| formula | case | theory | remark | result |
|---|---|---|---|---|
| tungsten disulfide | primary knock-on tungsten atom, 2H phase, one run with a 32.6 eV PKA bonded to 6 S atoms, 150-atom cell at 0 K, r2SCAN+rVV10 lattice constants, PKA launched ~3° off [-1010] and 38° from the vector to a bonded neighbour, aimed 1.5 Å wide of the S atom 1.9 Å in front | r2SCAN molecular dynamics | may be off, as a trajectory didn't conserve energy well | primary knock-on atom (PKA) kinetic energy E$_k$ at a simulation time of 1060.04 fs 0.14 eV |
| amorphous In-Ga-Zn-O (In:Ga:Zn = 3:2:1) | O atom (neighbours In at 2.03 Å (which has 7 O), In at 2.07 Å (6 O), In at 2.07 Å (6 O)), defect-free, melt-quenched sample 4, broadened by 1 eV, energy scale aligned to the experimental peak of ZnO | r2SCAN with a full core hole | such values missed their lab check; a learned potential made the glass | O K-edge onset energy (σ = 0.25 Mb) 531.34 eV; intensity-weighted mean energy of the O K-edge absorption (528–548 eV) 538.47 eV; X-ray absorption peak energy E$_p$ (O K edge, 1st of 3 peaks) 532.9 eV; energy of the 2nd of 3 peaks in the O K-edge XANES 539.3 eV; oxygen K-edge NEXAFS peak position (3rd peak out of 3) 544.5 eV |
| non-polar orthorhombic (Pbcn) HfO2 with La on 12.5% of the cation sites and compensating vacancies on 3.12% of the O sites, with the dopants filling adjacent cation planes in turn, normal to the polar phase's c axis | variable-cell relaxation to zero stress, Hf$_{28}$La$_4$O$_{62}$ supercell | PBEsol | not checked against measurements | shortest axis of the pseudocubic unit cell 5.019 Å; intermediate pseudocubic lattice parameter 5.216 Å; longest pseudocubic lattice parameter 5.558 Å |
| GaN (wurtzite), Be content 16.7% and Hf content 16.7% of cation sites | σ = 0, Ga$_{32}$Be$_8$Hf$_8$N$_{48}$ SQS (one configuration), homogeneous P reversal, wurtzite → h-BN-like → inverted wurtzite | r2SCAN | not checked against measurements | ferroelectric switching energy barrier 298.4 meV per formula unit; end-point energy difference of the switching path (final minus initial) at fixed dopant arrangement -1.0 meV per formula unit; half of the polarisation reversal 2P_s along the c-axis 124.8 μC/cm2 |
| amorphous SiO2 with 4.1 OH per nm² | reaction (O)2ZrCl2* + H2O → (O)2ZrCl(OH)* + HCl (co-reactant's ligand exchange; following O-H* + ZrCl4 → O-ZrCl3* + HCl and then O-H* + O-ZrCl3* → (O)2ZrCl2* + HCl; the grafted Zr is bonded to two O and one OH of the surface), 1.45 nm² cell | transition-state theory on HSE06-D3(BJ)//r2SCAN+rVV10 with a CCSD(T) cluster correction | r2SCAN+rVV10 missed its lab check on barriers; one patch of a glass that a learned potential made; the products lie above the transition state | log10(k$_f$/s⁻¹) at 400 °C starting from the adsorbed pre-reaction complex 4.8 |
| Sc-substituted polar orthorhombic HfO$_2$ with Sc on 12.5% of cation sites and 3.12% of the O sites vacant to compensate it | ε = +2% (biaxial), (111) film, Hf$_{28}$Sc$_4$O$_{62}$ SQS supercell, uniform P reversal along the tetragonal-mediated path | HSE06 on r2SCAN+rVV10 geometries | not checked against measurements; the tetragonal structure is distorted | ferroelectric switching energy barrier 39.0 meV per formula unit |
| Ru(acac)2(CO)2 adsorbed on Ru(10-11) | acac: acetylacetonate | rev-vdW-DF2 | - | nearest-neighbour distance from adsorbate Ru to surface Ru 2.73 Å; minimum adsorbate–surface C–Ru distance 1.97 Å; minimum adsorbate–surface H–Ru distance 1.90 Å; minimum adsorbate–surface O–Ru distance 2.03 Å; longest C-H bond length in the adsorbate 1.17 Å; longest C-C bond length in the adsorbate 1.52 Å |
| β-ZrF$_4$(100) plus one ZrF$_4$ formula unit | reaction Zr(CO)2* + 4 F* → ZrF4(CO)2(g) at the added Zr atom (originally bonded to 6 F), 1.54 nm^2 surface supercell | rev-vdW-DF2//r2SCAN+rVV10 | not checked against measurements | desorption energy of the etching product 1.54 eV |